Calculated properties

tetragonal W5Si3 by DFT-PBEsol => mean atomic volume 14.2 Å^3/atom
intermetallic Mo3Pt3Co2 in Pmm2, keeping the Mo3Ru3Co2 lattice by DFT-PBEsol => density of electronic states g(E) within roughly 0.2 eV on either side of the Fermi level 0.964 states/eV per atom, spin polarization near the Fermi level -10.05 %, largest local spin magnetic moment μ_spin 1.247 μB
MgMnO2 in P21/m, +1.5% shear strain between [100] and [010] by DFT (r2SCAN) => effective mass of electrons 0.36 m₀
Mn3N2 in I4/mmm, -3% uniaxial strain along [001] by DFT-PBEsol (remark: not the ground state) => unit-cell edge length a 2.830 Å, unit-cell edge length c 11.51 Å, crystal density 6.950 g/cm³, avg. NN distance rNN 1.901 Å, smallest first-neighbour distance of manganese 1.846 Å, maximum first-shell bond length around manganese 2.002 Å; vs experiment: unstrained Mn3N2 (tetragonal, I4/mmm): a = 2.974, c = 12.126 Å
strontium molybdenum chromium oxide (Sr5MoCr4O15) in P1 by PBE+U => unit-cell edge length a 5.541 Å, length of lattice vector b 5.544 Å, unit-cell edge length c 11.79 Å
Sr2GeO4 in P21/c by DFT-PBEsol => mean atomic volume 14.8 Å^3/atom
intermetallic V2Rh3Pt in Cmmm by DFT (r2SCAN) => mean atomic volume 13.7 Å^3/atom
intermetallic Cd3HfRh8 in P3m1 by hybrid DFT (HSE06) => calculated band gap 0.00 eV
scheelite-type CaSeO4 by DFT-PBEsol => lowest ω_opt(Γ) (< 0 if imaginary) 141.9 cm-1, direction-averaged optical dielectric constant 3.414, long-wavelength index of refraction (isotropic average) 1.848, extraordinary minus ordinary refractive index -0.025
intermetallic Sc4PdPt2Ga in R-3m by MACE-MPA-0 (machine-learned potential) => Voigt–Reuss–Hill shear modulus 39.51 GPa, Hill-averaged Young's modulus 105.7 GPa, elastic stiffness c11 169.1 GPa, elastic stiffness c12 82.48 GPa, elastic stiffness c13 74.07 GPa, elastic stiffness c33 176.2 GPa
niobium aluminum nitride (Nb3AlN2) in P63/mmc by PBEsol+DMFT => largest screened d-shell local moment in the paramagnetic phase 0.105 μB, largest instantaneous d-shell moment m_inst 1.694 μB, mass enhancement factor 1.100
intermetallic Ta4Ru2NiAl9 in P4mm by hybrid DFT (HSE06) => elastic stiffness c33 228.9 GPa, elastic stiffness c44 93.82 GPa, isotropic Poisson ratio (VRH) 0.302, longitudinal acoustic velocity (polycrystalline average) 5.632 km/s, polycrystalline transverse sound velocity 3.001 km/s, θD^el 403.8 K
hafnium molybdenum carbide (Hf5MoC6) in C2/m by PET-OMAD-S (machine-learned potential) => lowest ω_opt(Γ) (< 0 if imaginary) 129.2 cm-1
A15 Nb3Rh by RPA@r2SCAN (remark: doubtful: it includes the strain energy of another functional's geometry) => formation energy from the elements -0.29 eV per atom
hcp Ru in P63/mmc, +1.6% biaxial strain in the (0001) plane by DFT (r2SCAN) => unit-cell edge length a 2.750 Å, unit-cell edge length c 4.231 Å, crystal density 12.11 g/cm³, avg. NN distance rNN 2.645 Å, smallest first-neighbour distance of ruthenium 2.645 Å, maximum first-shell bond length around ruthenium 2.750 Å; vs experiment: unstrained Ru (P63/mmc): a = 2.71 Å (surface lattice constant of (0001)); unstrained Ru (hexagonal, P63/mmc): density = 12.4 g/cm³
gadolinium yttrium copper oxide (GdY3Cu2O8) in Amm2, +2% axial strain in the [010] direction by DFT-PBEsol => unit-cell edge length a 5.391 Å, length of lattice vector b 5.526 Å, unit-cell edge length c 11.58 Å, crystal density 6.538 g/cm³, avg. NN distance rNN 2.105 Å, smallest first-neighbour distance of oxygen 1.929 Å
C10H8N2 in P21/c by DFT (LDA) => formation energy from the elements 0.10 eV per atom
RbBeP in P63/mmc by revTPSS => reciprocal of the direction-averaged inverse hole effective mass 0.416 m₀
intermetallic Ni2PdAl in P4/mmm by OFR2 => formation energy from the elements -0.46 eV per atom
NiAs-type MgS by PET-OMAD-S (machine-learned potential) => bulk modulus 67 GPa; vs experiment: MgS (Fm-3m): bulk modulus = 78.9 GPa
cobalt nickel zinc oxide (CoNiZnO4) in Imma by BEEF-vdW => density of electronic states g(E) within roughly 0.4 eV on either side of the Fermi level 0.322 states/eV per atom, spin polarization near the Fermi level 76.42 %, largest local spin magnetic moment μ_spin 0.827 μB
Co9B2Ge4 in I-42m by DFT (r2SCAN) => formation energy from the elements -0.15 eV per atom
KLaNbTiO6 in F-43m by DFT (r2SCAN) => crystal density 5.526 g/cm³, avg. NN distance rNN 2.139 Å, unit-cell edge length a 7.930 Å, Nb-site bond length averaged over the 6 nearest neighbours 1.995 Å
intermetallic Hf2Sn in I4/mmm, ε_biax = -1.5% in the (001) plane by MN15-L => calculated band gap 0.00 eV
FePSe in Immm by hybrid DFT (HSE06) => largest local spin magnetic moment μ_spin 2.927 μB
V4CoNi3Si4 in Pmm2, at 8 GPa by DFT-PBEsol => density of electronic states g(E) within roughly 0.4 eV on either side of the Fermi level 0.629 states/eV per atom
stannite Cu2CdSnSe4 in I-42m, -3% uniaxial strain along [100], other dimensions held by vdW-DF => strain energy Es 4.424 meV/atom, axial stress under uniaxial loading (tensile positive) -1.721 GPa
ZrMo3S8 in Imm2 by r2SCAN+D3(BJ) (remark: doubtful: the average over energy may be far from the value at the Fermi level itself, and can even change the other way) => density of electronic states g(E) within roughly 0.4 eV on either side of the Fermi level 0.264 states/eV per atom
Zr2SOH2Br2 in Pm, +3.6% shear strain between [100] and [010] by HSE06+D3 => onset of the high-absorption region (α ≥ 10/μm) 3.652 eV, reflectivity at 589 nm 18.09 %, 589 nm refractive index 2.480, extinction coefficient k at 589 nm 0.000, 193 nm refractive index 2.577, extinction coefficient k at 193 nm 1.537
Al3BN2P2 in P3m1 by PBEsol+D3(BJ) => density of electronic states g(E) within roughly 0.2 eV on either side of the Fermi level 0.051 states/eV per atom
intermetallic Y4Hf3 in I4/mmm, (001) in-plane biaxial strain of +3%, no out-of-plane cell relaxation by DFT (r2SCAN) => strain energy Es 19.27 meV/atom, mean biaxial stress (tension positive) 3.341 GPa
Na2AgTlF6 in R3, at 2.5 GPa by SG4 (remark: doubtful) => reciprocal of the direction-averaged inverse hole effective mass 7.646 m₀